| crystal | system | theory | remark | result |
|---|---|---|---|---|
| Al in place of Si at the interface of SiO2 on Si(110), graded model | 0.8×10¹⁴ per cm² | r2SCAN meta-GGA | a nearly equal site gives another shift; an idealized interface; this method failed its lab check | segregation energy (from the interior of Si) -0.91 eV |
| bismuth substituted for germanium or silicon at the interface of Si0.5Ge0.5 grown on Si(001) | 0.84×10¹⁴ cm⁻² | r2SCAN meta-GGA | the alloy is an ordered stand-in | segregation energy (from the interior of Si) 0.00 eV; segregation energy (from the interior of Si0.5Ge0.5) -0.04 eV |
| interfacial gallium impurity on germanium lattice sites, TiGe2(010) on Ge(001) | 1.24×10¹⁴ cm⁻² | HSE06 hybrid DFT | the contact is strongly strained; an idealized interface; the same calculation in r2SCAN failed its lab check | segregation energy (from the interior of Ge) -0.57 eV; segregation energy (from the interior of TiGe2) -0.15 eV; partition energy (inside TiGe2 less inside Ge) -0.42 eV |
| Cl as an interstitial at the interface of C49-TiSi2(131) on Si(111) | 1.3×10¹⁴ per cm² | HSE06 hybrid DFT | another sort of site lies lower; a lone dopant may differ; an idealized interface; the same calculation in r2SCAN failed its lab check | segregation energy (from the interior of Si) -2.36 eV; segregation energy (from the interior of C49-TiSi2) -5.67 eV; partition energy (inside C49-TiSi2 less inside Si) 3.31 eV; shift of the electron barrier (doped less clean) -0.47 eV |
| Pd(001)/GaAs(001) interface with Be on the Ga site | 1.56×10¹⁴ cm⁻² | r2SCAN meta-GGA | a nearly equal site gives another shift; the reference site may not be converged; a lone dopant may differ; an idealized interface; this method failed its lab check on Si and Ge | segregation energy (from the interior of GaAs) -0.46 eV |
| Sb substituting for Si at the Al(001)/Si(001) interface | 1.69×10¹⁴ cm⁻² | HSE06 hybrid DFT | the contact is strongly strained; the reference site may not be converged; a lone dopant may differ; an idealized interface; the same calculation in r2SCAN failed its lab check | segregation energy (from the interior of Si) -1.37 eV |
| substitutional Sn on the Si site at the C54-TiSi2(010)/Si(001) interface | 1.35×10¹⁴ cm⁻² | r2SCAN meta-GGA | the contact is strongly strained; an idealized interface; this method failed its lab check | segregation energy (from the interior of Si) -0.49 eV; segregation energy (from the interior of C54-TiSi2) -0.88 eV; partition energy (inside C54-TiSi2 less inside Si) 0.39 eV |
| interfacial phosphorus impurity on silicon lattice sites, HfSi2(010) on Si(001) | 0.42×10¹⁴ cm⁻² | r2SCAN meta-GGA | the contact is strongly strained; an idealized interface; this method failed its lab check | segregation energy (from the interior of Si) -0.77 eV; segregation energy (from the interior of HfSi2) -0.22 eV |
| interfacial carbon impurity on silicon lattice sites, TiSi(101) on Si(001) | 1.69×10¹⁴ cm⁻² | r2SCAN meta-GGA | another sort of site lies lower; a lone dopant may differ; an idealized interface; this method failed its lab check | segregation energy (from the interior of Si) -0.17 eV; segregation energy (from the interior of TiSi) -0.62 eV; partition energy (inside TiSi less inside Si) 0.45 eV; shift of the electron barrier (doped less clean) 0.03 eV |
| substitutional Al on the Si site at the C49-TiSi2(010)/Si(001) interface | 1.69×10¹⁴ cm⁻² | HSE06 hybrid DFT | a nearly equal site gives another shift; the contact is strongly strained; an idealized interface; the same calculation in r2SCAN failed its lab check | segregation energy (from the interior of Si) -1.32 eV; segregation energy (from the interior of C49-TiSi2) -0.31 eV; partition energy (inside C49-TiSi2 less inside Si) -1.01 eV |
| CoSi2(111)/Si(111) interface (type A) with Pt substituted for Co | 1.95×10¹⁴ cm⁻² | HSE06 hybrid DFT | another sort of site lies lower; the contact is strongly strained; an idealized interface; the same calculation in r2SCAN failed its lab check | segregation energy (from the interior of CoSi2) 0.54 eV |
| Ni impurity on the Ti site at the interface between C54-phase TiSi2(311) and Si(111) | 1.3×10¹⁴ cm⁻² | r2SCAN meta-GGA | another sort of site lies lower; the contact is strongly strained; an idealized interface; this method failed its lab check | segregation energy (from the interior of C54-TiSi2) -1.56 eV |